Computed values

| Compound | Space group | Case | Method | Remark | Result | measured |
|---|---|---|---|---|---|---|
| NiTi2 | Fm-3m | - | PBEsol | - | c44 5.19 GPa; Hill-averaged Poisson ratio 0.459; v_L (polycrystal) 5.182 km s⁻¹; isotropic aggregate V_S 1.421 km s⁻¹; Debye temperature from elastic wave velocities 191.6 K | - |
| ordered Ge0.5Si2.5N4 | Pm | +3% uniaxial deformation along [010] | GFN1-xTB (tight binding) | - | ΔE vs. the undeformed cell 9.637 meV atom⁻¹; uniaxial stress (+ tensile, − compressive) 8.843 GPa | - |
| ordered Ge0.25Si0.75O2 | Pmmm | - | vdW-DF-cx | - | conduction-band effective mass 0.43 mₑ | - |
| HgMg2SeTe2 | I-4m2 | with the lattice vectors of HgCd2SeTe2 | HSE03 | - | calculated electronic band gap 1.1 eV | - |
| GeBi2S2Te2 | Imm2 | - | PBE | - | density ρ 5.644 g/cm3; mean distance to the closest neighbouring atom 2.704 Å; cell parameter a 5.675 Å; b 6.052 Å; lattice parameter c 13.87 Å; average Bi-site bond length (first coordination sphere) 2.994 Å | - |
| Re2MoO9 | Cmmm | - | PBEsol | doubtful | density of states within about 0.4 eV of the Fermi energy 0.295 states/eV per atom | - |
| Y2ScInN4 | R-3m | - | r2SCAN | - | relative permittivity ε_r (electronic contribution, averaged over directions) 8.328 | - |
| ZrHfSi2 | Pmmn | on the lattice of ZrTiSi2 | PBE | - | density of states within about 0.2 eV of the Fermi energy 0.400 states/eV per atom | - |
| w-BN | P63mc | +1.5% biaxial strain in the (0001) plane, other dimensions held | PBE+D3(BJ) | - | ε(0) 7 | unstrained BN (phase not stated): static permittivity 7.1 (298 K, from infrared measurement) |
| ScTaO4 | Cmmm | - | SevenNet-l3i5 (machine-learned potential) | - | volume 12 Å³/atom | - |
| alpha-Ge3N4 | - | -1.6% biaxial strain parallel to (0001) | PBE | - | avg. in-plane stress (+ = tension) -5.524 GPa | - |
| Mn6FeNi7 | P4/mmm | -1.5% biaxial strain parallel to (001) | PW91 | - | density of states within about 0.4 eV of the Fermi energy 0.779 states/eV per atom; near-E_F spin polarization -53.27 %; largest atomic spin magnetic moment 3.664 μ_B | - |